Calculated properties

Within DFT-HSE06, N_O-H complex near the a-Al2O3/a-In3GaZn2O8 interface (in the amorphous In3GaZn2O8, 2.4 Å away from interface 1) (remark: one site in one model; the passivant doesn't stay bonded at the defect; this method missed its lab check) is found to have an isotropic N-14 hyperfine coupling constant of the atom with the largest spin density, charge state +1 of 32.8 MHz.

Within DFT-HSE06, N-decorated O vacancy near the interface of amorphous SiO2 on amorphous InGaZnO4 (in the amorphous InGaZnO4, 2.2 Å away from interface 2) (remark: one site in one model; this method missed its lab check) is found to have an isotropic N-14 hyperfine coupling constant of the atom with the largest spin density, charge state +2 of 36.0 MHz.

Within DFT-HSE06, V_O+NH near the interface of amorphous La2O3 on amorphous SiO2 (in the amorphous La2O3, 1.8 Å away from interface 1) (remark: one site in one model; the passivant doesn't stay bonded at the defect; this method missed its lab check) is found to have an isotropic N-14 hyperfine coupling constant of the atom with the largest spin density, charge state +3 of 21.7 MHz.

Within DFT-HSE06, an O vacancy with added N near the interface of La-doped HfO2/SiO2 on Si(001) (0.2 Å into the amorphous HfO2 from interface 2, the first interface of SiO2 with HfO2) (remark: one site in one model; this method missed its lab check) is found to have an isotropic N-14 hyperfine coupling constant of the atom with the largest spin density, charge state 0 of 21.3 MHz.

N_O near the a-HfO2/a-InGa3Zn2O8 interface (at a depth of 6.4 Å in amorphous InGa3Zn2O8 from interface 1, with 2 Ga and 1 In nearest neighbors) was studied in DFT-HSE06 (remark: one site in one model; this method missed its lab check), where its isotropic N-14 hyperfine coupling constant of the atom with the largest spin density, charge state 0 equals 33.3 MHz.

Within DFT-HSE06, a Ga vacancy near the interface of pseudomorphic Al0.25Ga0.75N on GaN(0001) (1.6 Å into the Al0.25Ga0.75N from interface 1, the Ga face, (0001), of GaN against Al0.25Ga0.75N, at a site bonded to 4 N) (remark: one site in one model; this method missed its lab check) is found to have an isotropic N-14 hyperfine coupling constant of the atom with the largest spin density, charge state 0 of 13.0 MHz.

an Al vacancy near the interface of Si3N4 on the polar faces of Al0.25Ga0.75N (5.8 Å into the Al0.25Ga0.75N from interface 1, the metal face, (0001), of Al0.25Ga0.75N against Si3N4, at a site bonded to 4 N) was studied in DFT-HSE06 (remark: one site in one model; this method missed its lab check), where its isotropic N-14 hyperfine coupling constant of the atom with the largest spin density, charge state 0 equals 13.1 MHz.

Within DFT-HSE06, N_O near the a-Al2O3/a-InGaZnO4 interface (site in the amorphous Al2O3 film, 2.6 Å off interface 2, CN = 2 (Al)) (remark: one site in one model; this method missed its lab check) is found to have an isotropic N-14 hyperfine coupling constant of the atom with the largest spin density, charge state 0 of 28.9 MHz.

Within DFT-HSE06, N on O's site near the interface of SiO2 on Si(001) (site in the amorphous SiO2 film, 0.5 Å off interface 2, CN = 2 (Si)) (remark: one site in one model; this method missed its lab check) is found to have an isotropic N-14 hyperfine coupling constant of the atom with the largest spin density, charge state 0 of 12.6 MHz.

Within DFT-HSE06, interstitial O near SiO2 on polar Al0.25Ga0.75N faces (2.4 Å into the Al0.25Ga0.75N from interface 2, the N face, (000-1), of Al0.25Ga0.75N against SiO2, bonded to 2 Al + 2 Ga at charge +2, bonded to 2 Al + 1 Ga at charge -2) (remark: one site in one model; the defect moves or rebonds away from this site; this method missed its lab check) is found to have an isotropic N-14 hyperfine coupling constant of the atom with the largest spin density, charge state +2 of 18.4 MHz.

Within DFT-HSE06, a nitrogen dangling bond with three Ga neighbours plus an added F atom, near the interface of SiO2 grown on the polar faces of GaN (depth 1.1 Å in the GaN, N-polar (000-1) face against SiO2, interface 2) (remark: one site in one model; the passivant doesn't stay bonded at the defect; the defect moves or rebonds away from this site; this method missed its lab check) is found to have an isotropic N-14 hyperfine coupling constant of the atom with the largest spin density, charge state -1 of 39.5 MHz.